Computed values

Q: What does HSE give for a titanium interstitial defect in beta-silicon nitride (charge +2, spin 1, about S6 symmetry)?
A: The net spin on all the N atoms is 0.14 electrons, the net spin on all the Si atoms is 0.09 electrons and the net spin on all the Ti atoms is 1.76 electrons.